DFT results

Crystal, System, Method, Remark, Quadrupole coupling C_Q of ⁷¹Ga [MHz]
amorphous In-Ga oxide (In:Ga = 1:5), "Ga atom (bonded to 4 O; 2.38 Å from the defect) at an O vacancy (charge +2; the missing O was bonded to 3 Ga; nearest metals Ga at 1.4 Å, Ga at 2.2 Å, Ga at 2.4 Å, Ga at 3.4 Å and Ga at 3.5 Å)", HSE06 on r2SCAN geometries, such values missed their lab check; a learned potential made the glass; the structure isn't a minimum in HSE06; includes a lasting rearrangement of the glass, 36.5